r²SCAN+rVV10 gives C17H14Cl2N2O2 in P-1 a formation energy of -0.14 eV per atom.
r2SCAN predicts that RaIrF<sub>6</sub> in R-3 has a formation energy of -2.71 eV per atom.
r²SCAN+rVV10 predicts that C14H19NO3S in P-1 has a formation energy of -0.22 eV per atom.
r2SCAN predicts that CuAlSeS in I212121 has a formation energy of -0.85 eV per atom.